Simulation summary

r²SCAN gives an O atom (bonded to 1 In and 3 Zn; 3.09 Å from the defect) at an O vacancy (charge 0; the missing O was bonded to 1 Ga and 2 Zn; nearest metals Ga at 1.5 Å, Zn at 1.7 Å, Zn at 2.8 Å, In at 3.1 Å and Ga at 3.6 Å) in amorphous InGaZnO₄ with a low mass density of 4.75 g cm⁻³ (remark: such values missed their lab check; a learned potential made the glass) a quadrupole coupling C_Q of ¹⁷O of -2.14 MHz and a field-gradient asymmetry η of 0.69.